Benchmark for L12 Mn3Ir

### Band gap
| source | value | notes |
|---|---|---|
| GGA-PBE | 0.00 eV | calculated |
| r²SCAN | 0.00 eV | calculated |
| expt. | 0 eV | L12 (AuCu3 type), metallic, no gap |

### Lattice constant a
| source | value | notes |
|---|---|---|
| revTPSS | 3.65 Å | calculated |
| r2SCAN+D3 | 3.798 Å | calculated |
| vdW-DF3-opt2 | 3.649 Å | calculated |
| r²SCAN | 3.821 Å | calculated |
| optB88-vdW | 3.679 Å | calculated |
| GGA-PBE | 3.686 Å | calculated |
| BEEF-vdW | 3.719 Å | calculated |
| GGA-PBEsol | 3.62 Å | calculated |
| AM05 | 3.61 Å | calculated |
| DFT-LDA | 3.566 Å | calculated |
| optB86b-vdW | 3.654 Å | calculated |
| revPBE+D3 | 3.644 Å | calculated |
| PBE0 | 3.911 Å | calculated |
| PBE+D3 | 3.648 Å | calculated |
| expt. | 3.78 Å | L12 (AuCu3 type) |

### Density
| source | value | notes |
|---|---|---|
| GGA-PBE | 11.84 g/cm³ | calculated |
| r²SCAN | 10.66 g/cm³ | calculated |
| expt. | 11070 kg/m³, or 11.07 g/cm³ | L12 (AuCu3 type) |